HSE06 predicts that PbKF2Br (space group #15) has a calculated width of the largest electronic gap close to E_F of 5.125 eV and a calculated E_gap (HOMO-LUMO) of 5.125 eV.
GAM gives SnTi2ZrS8 (space group #156) a calculated width of the largest electronic gap close to E_F of 0.480 eV and a calculated E_gap (HOMO-LUMO) of 0.480 eV.
HSE06 gives an In-for-Tl substitution (InTl) (site 1 of 2) in Tl2LaNaI6 (space group #146) (7.14% In) a calculated width of the largest electronic gap close to E_F of 3.708 eV and a calculated E_gap (HOMO-LUMO) of 3.708 eV.
HSE06 predicts that a Sb-for-Bi substitution (SbBi) in BiLuO3 (space group #62) (25% Sb) has a calculated width of the largest electronic gap close to E_F of 3.900 eV and a calculated E_gap (HOMO-LUMO) of 3.900 eV.
r2SCAN gives a neutral H interstitial defect (H_i) in AuKRbSb (space group #40) (32-atom cell) a calculated width of the largest electronic gap close to E_F of 0.690 eV and a calculated E_gap (HOMO-LUMO) of 0.266 eV.
GW (G0W0 from PBE) predicts that Ga2B3N5 (space group #8) has a calculated width of the largest electronic gap close to E_F of 4.041 eV and a calculated E_gap (HOMO-LUMO) of 4.041 eV.
evGW@r2SCAN predicts that TaLaBa2O6 (space group #148) has a calculated width of the largest electronic gap close to E_F of 5.592 eV and a calculated E_gap (HOMO-LUMO) of 5.592 eV.
As measured, undoped SrHfO3 (cubic perovskite, Pm-3m) has a band gap of 6.1 eV. LDA gives Cd substituting for Sr in tetragonal SrHfO3 (space group I4/mcm) (1 in 8) a calculated width of the largest electronic gap close to E_F of 3.330 eV.
Measurements on Ga0.75Al0.25As (alloy, F-43m) find a band gap of 1.81 eV (film, 300 K, direct, reflectivity). r2SCAN+rVV10 gives a Si-for-Al substitution (SiAl) (site 2 of 2) in AlGa3As4 (space group #160) (1 in 6) a calculated width of the largest electronic gap close to E_F of 0.960 eV and a calculated E_gap (HOMO-LUMO) of 0.000 eV.
HSE06 gives a neutral Rb monovacancy (VRb) in vacancy-ordered double perovskite rubidium hexachlorozirconate (space group #225) (36-atom cell) a calculated width of the largest electronic gap close to E_F of 4.801 eV, a calculated E_gap (HOMO-LUMO) of 0.000 eV and a largest local magnetic moment (spin contribution) of 0.042 μB.
HSE06+D3 predicts that a Cl-for-N substitution (ClN) (site 2 of 2) in silver tricyanomethanide (AgC4N3) (space group #46) (1 in 12) has a calculated width of the largest electronic gap close to E_F of 3.030 eV and a calculated E_gap (HOMO-LUMO) of 3.030 eV.
HISS gives CsLiCd3O4 (space group Cm) a calculated width of the largest electronic gap close to E_F of 3.010 eV and a calculated E_gap (HOMO-LUMO) of 3.010 eV.
ωB97X predicts that a neutral S antisite on the Se site (SSe) (site 3 of 4) in SnGe2SSe2 (space group #1) (36-atom cell) (remark: doubtful) has a calculated width of the largest electronic gap close to E_F of 4.097 eV and a calculated E_gap (HOMO-LUMO) of 4.097 eV.
PBEsol gives a neutral Cd monovacancy (VCd) (site 2 of 4) in Cd4S3Te (space group #6) (32-atom cell) a calculated width of the largest electronic gap close to E_F of 0.876 eV and a calculated E_gap (HOMO-LUMO) of 0.000 eV.
r2SCAN+D4 gives Mg3Cd3S4Te2 (space group P3m1) a calculated width of the largest electronic gap close to E_F of 0.471 eV and a calculated E_gap (HOMO-LUMO) of 0.471 eV.
LDA gives Se substituting for N (5-fold site) in Mg3BN3 (space group P63/mmc) (1 in 24) a calculated width of the largest electronic gap close to E_F of 0.650 eV and a calculated E_gap (HOMO-LUMO) of 0.000 eV.